Rh_6 on the α-cristobalite SiO2(101) surface, surface Cl concentration 4.9 nm⁻², lowest form found, unreacted with the surface; r²SCAN+rVV10 (remark: this method missed its lab check; may include a change of the surface itself; an atom lies within the surface; rests on an intact structure that is metastable against reacting with the surface); binding energy per atom against isolated adatoms (positive if bound): 1.71 eV; energy to detach one atom as an isolated adatom: 2.27 eV; energy per atom relative to the bulk metal: 2.64 eV; binding energy per atom against free atoms (positive if bound): 3.15 eV; energy to split into adsorbed clusters of 4 and 2 atoms: 3.76 eV; energy to split into adsorbed clusters of 3 and 3 atoms: 5.10 eV
a-InGaZnO4 (low density, 5.53 g/cc), O atom (bonded to 2 Ga and 1 Zn at 1.82 to 2.01 Å), defect-free, quenched sample 7; r²SCAN with semicore states (remark: such values missed their lab check; a learned potential made the glass); quadrupole coupling C_Q of ¹⁷O: 5.77 MHz
amorphous In-Ga-O with In:Ga = 3:1, In atom (bonded to 6 O; to 5 O without the defect; 3.92 Å from the defect) at interstitial H (charge -1; as H on metal; nearest metals Ga at 1.5 Å, In at 2.3 Å, In at 2.5 Å, In at 3.3 Å and Ga at 3.4 Å); r2SCAN meta-GGA (remark: not checked against measurements; a learned potential made the glass; usually not the lowest form at this charge; includes a lasting rearrangement of the glass; without the cell's charged background, about 0.2 eV higher per unit of positive charge; with the core hole its sign may differ); initial-state In 1s binding-energy shift (relative to its element's mean in the defect-free film): -0.09 eV; initial-state In 1s binding-energy shift (relative to the same atom without the defect): -0.14 eV
zirconium monosilicide (ZrSi) (space group Cmcm), C at an interstitial site (C_i); r2SCAN meta-GGA; relaxation volume (192-site supercell): 7.1 Å³; distance from the defect atom to the nearest Si atom: 2.09 Å; Bader charge of the C defect atom: -2.12 e